First-principles data

| crystal | symmetry | functional | remark | energy of mixing from Cu8Ge and Ag8Ge in the I4/mmm structure [meV/atom] |
|---|---|---|---|---|
| Cu₄Ag₄Ge | No. 139 | r²SCAN-L | doubtful: it includes the strain energy of another functional's geometry | 107.4 |